Calculated properties

Q: What does HSE06 give for KGdBeF6 (space group P21/m)?
A: The calculated minimum direct energy gap is 9.73 eV.